Simulation summary

DFT (PBEsol) run on cubic lithium bismuthide (Fm-3m), on the lattice of Li3Zn (remark: without LO-TO splitting) finished: highest optical phonon frequency at Γ = 381 1/cm